DFT results

## zinc blende aluminum phosphide, Y_Al
r2SCAN results
remark: this charge state isn't settled
d_NN(Y–P) at q = +1: 2.63 Å
off-center distance of the Y dopant, charge state +1: 0.53 Å

## zinc blende indium phosphide (F-43m, cubic), Y_In
DD-RSH-CAM results
d_NN(Y–P) at q = 0: 2.63 Å
off-center distance of the Y dopant, charge state 0: 0.13 Å